We ran PBEsol on Ta2As3P [Cm] (under uniaxial strain of -2% in the [001] direction) and found that its maximum first-shell bond length around arsenic is 3.042 angstrom and its average transverse strain is 0.447 %. We ran HSE06 on Au6SbAsO8 [P23] and found that its calculated energy band gap is 0.00 eV. We ran PBE on Pb8AuPd [C222] and found that its crystallographic density Dx is 11.05 g/cm³, its mean NN distance is 2.942 angstrom, its lattice constant a is 6.883 angstrom, its lattice constant b is 12.37 angstrom, its length of lattice vector c is 6.919 angstrom and its average of the 4 shortest interatomic distances from the Pb site is 3.154 angstrom. When AgCo [P-6m2] is calculated with WC, the density of electronic states g(E) within roughly 0.2 eV on either side of the Fermi level is 1.098 states/eV per atom, the average Fermi velocity is 3.158 10⁵ m/s, the spin polarization P close to the Fermi level is -72.01 % and the largest single-site spin moment (m_max) is 1.785 μB.